Computed values

| Compound | Case | Functional | Remark | ¹¹⁵In nuclear quadrupole coupling constant (C_Q) [MHz] |
|---|---|---|---|---|
| low-density amorphous InGaZnO$_{4}$ (5.53 g/cm³) | In atom (bonded to 6 O; 3.86 Å from the defect) at interstitial H (charge +1; as a hydroxyl; nearest metals Ga at 2.4 Å, Ga at 2.5 Å, In at 2.7 Å, Ga at 2.8 Å and In at 3.5 Å) | HSE06 on r²SCAN geometries | such values missed their lab check, which had only other elements; a learned potential made the glass | 166 |